DFT results

At the r2SCAN+rVV10 level, (H<sub>3</sub>O)Na<sub>3</sub>(UO<sub>2</sub>)<sub>2</sub>(SeO<sub>3</sub>)<sub>4</sub>·H<sub>2</sub>O (P-1) shows a mean atomic volume of 13.2 Å^3/atom.